We ran r2SCAN on dissolved Mn in RuTi in Pm-3m (rich limits set by the pure elements or spontaneous vacancies, ignoring other compounds) (remark: this method missed its lab check; may not be converged with the cell's size; this route is in doubt) and found that its equilibrium activation energy of diffusion by Ti vacancies, from its most stable site (Ru-rich) is 5.01 eV and its equilibrium activation energy of diffusion by Ti vacancies, from its most stable site (Ti-rich) is 8.44 eV.
When Y impurity in hexagonal Ti5Si3 in P63/mcm, hexagonal (rich limits from the elemental reference phases or the onset of spontaneous vacancy formation, neglecting secondary compound phases) is calculated with PBEsol on r2SCAN geometries (remark: the same calculation in r2SCAN missed its lab check; this route is in doubt), the equilibrium activation energy of diffusion by Ti vacancies, from its most stable site (Ti-rich) is 5.74 eV and the equilibrium activation energy of diffusion by Ti vacancies, from its most stable site (Si-rich) is 4.40 eV.